Within PBE+D3(BJ), Hf₂ZrS₄TeSe (Cm, #8) is found to have a hole effective mass (harmonic mean over directions) of 0.423 m0, a Voigt–Reuss–Hill shear modulus of 24.11 GPa, a Hill-averaged Young's modulus of 58.16 GPa, a maximum zone-centre phonon frequency ω_max of the modelled cell of 310.4 cm^-1, an alloy formation enthalpy from the C2/m parent compounds Hf₂ZrS₄Se₂ and Hf₂ZrS₄Te₂ of 2.955 meV atom⁻¹ and a Voigt-Reuss-Hill Poisson ratio ν_VRH of 0.206.

AgInBr₄ (P2₁/c, #14) was studied in PBEsol+D3(BJ), where its hole effective mass (harmonic mean over directions) equals 0.974 m0.

AgLiH₄N₂ (Fdd2, #43) was studied in PBEsol (remark: doubtful), where its hole effective mass (harmonic mean over directions) equals 1.545 m0.

Within non-SCC DFTB+LJ (tight binding), r-boron nitride is found to have a hole effective mass (harmonic mean over directions) of 0.974 m0.

Cu₂InAlO₄ (C2/m, #12) was studied in LDA (remark: doubtful), where its hole effective mass (harmonic mean over directions) equals 1.976 m0.

TiSiC₂ (P6₃mc, #186) was studied in PBEsol (remark: doubtful), where its hole effective mass (harmonic mean over directions) equals 1.576 m0.

Na₃LiNb₄O₁₂ (C2, #5) was studied in PBEsol (remark: doubtful), where its hole effective mass (harmonic mean over directions) equals 2.944 m0.

Within LAK, BiSbSn2O7 (Imma) is found to have a hole effective mass (harmonic mean over directions) of 2.210 m0.

Ba₂Sr₂MoRuO₈ (Amm2, #38) was studied in r2SCAN, where its hole effective mass (harmonic mean over directions) equals 1.883 m0 and its alloy formation enthalpy from the I4mm parent compounds BaSrRuO₄ and BaSrMoO₄ equals -84.54 meV atom⁻¹.

Sc₃AlIn₂N₆ (C2/m, #12) was studied in PBE, where its hole effective mass (harmonic mean over directions) equals 0.314 m0.

Within PBEsol, YSc2In2N5 (C2/m) is found to have a hole effective mass (harmonic mean over directions) of 0.657 m0, a Voigt–Reuss–Hill shear modulus of 109.0 GPa, a Hill-averaged Young's modulus of 273.5 GPa, a Voigt-Reuss-Hill Poisson ratio ν_VRH of 0.254 and a polycrystalline longitudinal sound velocity of 7.168 km/s.

Within PBEsol, Cd₃ZnTe₂S₂ (Cmm2, #35) is found to have a hole effective mass (harmonic mean over directions) of 0.179 m0, a Voigt–Reuss–Hill shear modulus of 17.65 GPa, a Hill-averaged Young's modulus of 47.64 GPa, a maximum zone-centre phonon frequency ω_max of the modelled cell of 259.7 cm^-1, an alloy formation enthalpy from the P4̄3m parent compounds Cd₃ZnTe₄ and Cd₃ZnS₄ of 41.63 meV atom⁻¹ and a Voigt-Reuss-Hill Poisson ratio ν_VRH of 0.349.

A 2D sheet of SiSSe (P3m1, #156) (1 ML) was studied in r2SCAN+rVV10 (remark: doubtful), where its hole effective mass (harmonic mean over directions) equals 0.401 m0.

SnHfGeSiO₈ (Pm, #6) was studied in LDA, where its hole effective mass (harmonic mean over directions) equals 1.720 m0.

MgCd₄ZnSeS₅ (Pm, #6) was studied in BLYP, where its hole effective mass (harmonic mean over directions) equals 0.408 m0.

Sr₂ZrSnO₆ (C2/m, #12) was studied in PBE (remark: doubtful), where its hole effective mass (harmonic mean over directions) equals 2.269 m0.